[r²SCAN+U] Pb2TiO4 (P42/mbc): formation energy = -2.19 eV per atom
[r²SCAN+rVV10] Sc5ZrN4 (P-3m1): formation energy = -1.79 eV per atom